First-principles data

(0001) rhombohedral rubidium lanthanum sulfide RbLaS2 surface (#166) / r2SCAN / surface energy γ 0.47 J m⁻²
α-KNO3 (Pnma), (210) surface / r2SCAN / surface energy γ 0.17 J m⁻²
(103) tetragonal Zr-Pd compound ZrPd2 surface (#139) / r2SCAN+rVV10 / surface energy γ 2.11 J m⁻²
Ta3Al (Cmcm), (221) surface / r2SCAN / surface energy γ 2.51 J m⁻²
(112) tetragonal Sc-Zn compound ScZn12 surface (#139) / r2SCAN / surface energy γ 1.12 J m⁻²
(001) tetragonal silver zinc aluminum telluride AgZn2AlTe4 surface (#121) / r2SCAN / surface energy γ 0.36 J m⁻²
AgSb3 (R-3m), (10-14) surface / r2SCAN+rVV10 / surface energy γ 0.52 J m⁻²
(110) tetragonal AgBS2 surface (#122) / r2SCAN / surface energy γ 0.20 J m⁻²
(10-1) double perovskite TaScCa2O6 surface / r2SCAN / surface energy γ 1.37 J m⁻²
(010) γ-AlBaF5 surface (#4) / r2SCAN+rVV10 / surface energy γ 0.61 J m⁻²
(101) orthorhombic barium cadmium oxide BaCdO2 surface (#62) / r2SCAN+rVV10 / surface energy γ 0.98 J m⁻²
TiGe4O10 (P-1), (012) surface / r2SCAN / surface energy γ 1.11 J m⁻²
Zr3SiO8 (I-42m), (110) surface / LDA / surface energy γ 1.67 J m⁻²
K2AgAu (Cmcm), (110) surface / r2SCAN / surface energy γ 0.31 J m⁻²
(010) orthorhombic copper sulfide Cu2S3 surface (#43) / r2SCAN+rVV10 / surface energy γ 0.47 J m⁻²
(105) tetragonal rubidium lithium zinc oxide RbLiZnO2 surface (#119) / r2SCAN+rVV10 (remark: may be polar) / surface energy γ 0.77 J m⁻²